{"formula": "CuLa3O6", "sg": "P2/m", "xc": "DFT (r2SCAN)", "hole eff. mass (directional harmonic avg.) [m_e]": 2.630, "Hill-averaged shear modulus GH [GPa]": 53.61, "Young's modulus (Voigt–Reuss–Hill average) [GPa]": 141.4, "ν_VRH": 0.318, "polycrystalline longitudinal elastic wave velocity vl [km/s]": 5.585}
{"formula": "Al2NiCo", "sg": "P4/mmm", "xc": "DFT (r2SCAN)", "ΔHf [eV per atom]": -0.60}